First-principles data

Q: What does transition-state theory on optB88-vdW//r2SCAN+rVV10 (no better than guessing on published processes) give for the initial uptake of bis(ethylcyclopentadienyl)ruthenium with no inhibitor on bare Ru(0001) versus methylated amorphous SiO2 (a model of SiOCH), with 2.8 Si-CH3 and 1.4 OH per nm² (precursor at 10 Pa) (remark: r2SCAN+rVV10 missed its lab check on sticking probabilities; first steps on ideal surfaces, not a film's selectivity; one patch of a glass that a learned potential made; the limits are for a further step that takes 1 s or no time; the slab may have a lower form; this approach missed its lab check on selectivity; uptake on Ru(0001) may be too high; uptake on SiOCH may be too high)?
A: The log10 uptake-rate ratio, Ru(0001) over SiOCH, at 150 °C (lower bound) is 14.4 and the maximum log10 ratio of uptake rates, Ru(0001) over SiOCH, at 150 °C (upper bound) is 18.1.